Simulation summary

Crystal, Theory, Remark, Result
bcc Mo (110)/cubic ZrO₂ (111) interface, r²SCAN+rVV10, -, minimum atom–atom distance between film and substrate 2.10 angstrom; interfacial dipole shift 0.56 eV
cubic FeNi₃ (100)/tetragonal HfO₂ (001) interface, r²SCAN+rVV10, this method failed a lab check: work of separation, interface separation energy 1.89 J m⁻²